Calculated properties

Compound & Case & Method & Remark & Fermi contact term for ¹¹⁵In [MHz] & ¹¹⁵In hyperfine interaction along the principal axis of weakest coupling [MHz] & Principal value of A(¹¹⁵In) with the second-largest magnitude [MHz] & Strongest principal hyperfine coupling to the indium-115 nucleus [MHz] \\
\hline
amorphous InGaZnO4 of low density (5.24 g/cm³) & In atom (neighbours O at 2.06, 2.06, 2.08 and 2.12 Å; nearest metal Zn at 3.17 Å; 3.74 Å from the defect) at an O vacancy (charge +1; the missing O was bonded to 1 In, 1 Ga and 1 Zn; nearest metals Ga at 1.5 Å, Zn at 2.0 Å, In at 2.4 Å, Zn at 3.0 Å and In at 3.6 Å) & HSE06 on r²SCAN geometries & not checked against measurements; a learned potential made the glass; this method's Ga and In couplings were 30 to 70% too small in two measured radicals; the isotropic part lacks core polarization; this form is never the stable one in HSE06 & 83.0 & 80.0 & 80.0 & 89.0 \\